DFT results

orthorhombic YIrAl (space group Pnma, orthorhombic), neutral Al vacancy defect, Al-rich conditions / r2SCAN meta-GGA / E$_f$ (unrelaxed): 2.97 eV / variation of the total magnetic moment: 0.0 μB
orthorhombic GaAl$_4$Sb$_5$ (space group Imm2, orthorhombic), neutral Sb vacancy defect, 2b site (0, 0.5, 0.75), under Sb-rich conditions / r2SCAN+rVV10 / E$_f$ (unrelaxed): 4.11 eV
low-temperature argyrodite Li$_6$PS$_5$I, neutral Li vacancy defect, Wyckoff position 4a at (0.2, 0.32, 0.01), Li-rich limit / r2SCAN meta-GGA / E$_f$ (unrelaxed): 3.95 eV / variation of the total magnetic moment: 1 μB
Sc3Fe2Si3 (space group Cmcm), neutral Si vacancy, site 8f at 0 0.11 0.04, Si-rich / r2SCAN meta-GGA / E$_f$ (unrelaxed): 3.52 eV / variation of the total magnetic moment: 0.5 μB